MnFe2PtNi12 (I4/mmm), neutral nitrogen at an interstitial site (N_{i}), 32-atom simulation cell / r²SCAN / largest displacement magnitude among host-lattice atoms 0.161 angstrom
Hg2Zn4SeTe5 (P3m1), neutral O interstitial, 36-atom cell / r²SCAN / largest displacement magnitude among host-lattice atoms 0.500 angstrom